Simulation summary

Task: estimate the HSE06 hybrid DFT result for O vacancy with added F near the amorphous HfO₂/amorphous InGa₃Zn₂O₈ interface (distance from interface 1 into the amorphous InGa₃Zn₂O₈: 0.7 Å) (remark: one site in one model; a nearby site is lower; a lower state of another sort isn't counted; a lower structure may be missing; not checked against measurements).
Answer: F dissociation energy to interstitial F 5.4 Å into a-InGa₃Zn₂O₈, E_F at the VBM of a-InGa₃Zn₂O₈ -2.22 eV, binding energy relative to interstitial F 5.4 Å into amorphous InGa₃Zn₂O₈, bound positive, midgap Fermi level of amorphous InGa₃Zn₂O₈ 0.64 eV and E_b (positive if bound) vs. interstitial F 5.4 Å into amorphous InGa₃Zn₂O₈, E_F at the conduction band minimum of amorphous InGa₃Zn₂O₈ 1.18 eV